With PBE0-1/3, we obtain for In3Al2GaSb6 (space group No. 157) a volume per atom of 31.6 Å³/atom.
Calculations on In2Al2NSb3 (space group No. 25) with r2SCAN yield a volume per atom of 25.9 Å³/atom.